Zn3MnSc2 (P6_3/mmc, #194) | r2SCAN | theoretical bandgap 0.00 eV